First-principles data

At the r2SCAN+rVV10 shifted to the HSE06 gap level, Rb2NaAmBr6 (Fm-3m) shows a refractive index extrapolated to infinite wavelength of 1.69, a high-frequency dielectric constant ε∞ of 2.87, a refractive index at 589 nm of 1.73, an absorption threshold for vertical transitions at α = 1 μm⁻¹ of 2.67 eV, a theoretical absorption onset relative to the band gap of 0.12 eV and an absorption threshold for vertical transitions at α = 10 μm⁻¹ of 6.20 eV.

At the DFT (r2SCAN) level, Ag3Au2Zn8 (R-3m) shows a ρλ product along the least favorable axis of 15.1 ×10⁻¹⁶ Ω m².